Calculated properties

| Formula | Symmetry | System | Method | Density of states within about 0.2 eV of the Fermi level [states/eV per atom] | Spin polarisation near the Fermi level [%] | Largest spin moment on one atom [μB] |
|---|---|---|---|---|---|---|
| Pd2Ni5 | C2/m | (100) surface, 8.0 Å film | DFT (LDA) | 1.832 | -78.39 | 0.818 |